Calculated properties

HSE06 (partly with r2SCAN force constants) + T-matrix and Boltzmann transport run on 3C-SiC [F-43m], Ca on C's site, charge +3, 1 unpaired electron, Ca relaxed off the site, no free-carrier scattering, 1e20 defects/cm³ (remark: the same calculation in r2SCAN missed its lab check on dopants that give free carriers; leaves out scattering by the defect's spin or reorientation; may not be converged in the phonon mesh; from a small supercell, whose images affect the defect strongly) finished: lattice thermal conductivity κ_L at 300 K in the mass-only approximation for defect scattering = 357 W/(m K)